First-principles data

Formula  Case  Method  Remark  Mean formation energy per adsorbate at 4.7 per nm², referenced to CH4(g), H2O(g), NH3(g) and H2(g) [eV]
adlayer of dmap on Al-terminated Ni2Al3(10-11)  1.93 nm² cell, dmap: 1-dimethylamino-2-propoxide  RPBE//rev-vdW-DF2  not checked against measurements; a forced packing, past saturation  6.20